DFT results

| compound | symmetry | case | method | result |
|---|---|---|---|---|
| Cs2P4O11 | P1 | - | r2SCAN | magnetic moment 0.00 μB per atom |
| monoclinic Co2I3Cl | No. 5 | - | r²SCAN+rVV10 | density 4.52 g/cm³; energy above competing phases 14 meV/atom; cohesive energy 3.05 eV/atom |
| Tl3BSe3 | P21/m | - | r²SCAN+rVV10 | density 7.53 g/cm³; energy above competing phases -7 meV/atom; cohesive energy 3.45 eV/atom |
| monoclinic Fe3NaCs2O6 | No. 4 | - | r2SCAN | largest atomic moment 3.53 μB; magnetisation 0.00 T; lead of parallel spins over the best other order -469 meV per magnetic atom |
| tetragonal BiLuO2I2 | No. 99 | - | r²SCAN+rVV10 | density 7.82 g/cm³; energy above competing phases 62 meV/atom; cohesive energy 4.60 eV/atom |
| Li2Al2SeSCl4 | P-1 | - | r²SCAN+rVV10 | magnetic moment 0.00 μB per atom |
| orthorhombic BiCaO2Cl | No. 54 | without spin polarization | r²SCAN+rVV10 | density 4.97 g/cm³; cohesive energy 4.58 eV/atom |
| trigonal FeKGeO4 | No. 150 | - | r²SCAN+U | magnetic moment 0.00 μB per atom |